DFT results

Formula  Space group  Case  Functional  Result
α-Al2O3  R-3c  Zn on Al's site next to interstitial H, charge +2, spin 1, about C1 symmetry  r2SCAN on HSE06 geometries  net unpaired spin on all aluminum atoms combined -0.04 electrons; net unpaired spin on all hydrogen atoms combined 0.00 electrons; net unpaired spin on all oxygen atoms combined 2.04 electrons; net unpaired spin on all zinc atoms combined 0.00 electrons
wurtzite aluminum nitride  -  Ca-Ca pair (CaAl–CaAl), charge -1, spin 1/2, about Cs symmetry  PBEsol on HSE06 geometries  net unpaired spin on all aluminum atoms combined 0.01 electrons; net unpaired spin on all calcium atoms combined 0.05 electrons; net unpaired spin on all nitrogen atoms combined 0.94 electrons